Simulation summary

Zn3Se2Te in I-4m2, no. 119, As replacing Se, 1 of 10 replaced; hybrid DFT (HSE06) (remark: doubtful: it includes the strain energy of another functional's geometry); substitution energy 2.38 eV
Ga7Te10 in R32, Li substituting for Te (site 3 of 5), 1 in 20; r2SCAN+SOC (remark: doubtful: it includes the strain energy of another functional's geometry); substitution energy 0.27 eV